| formula | space group | case | functional | result |
|---|---|---|---|---|
| CuGaTe2 | - | (110) surface slab, about 8 Å thick | HSE06 hybrid DFT | ionization potential 5.26 eV |
| V8W5 | R-3m | neutral vacant W site (6-fold site), 52-atom cell | r2SCAN meta-GGA | DOS near EF (about ±0.4 eV) 0.866 states/eV per atom |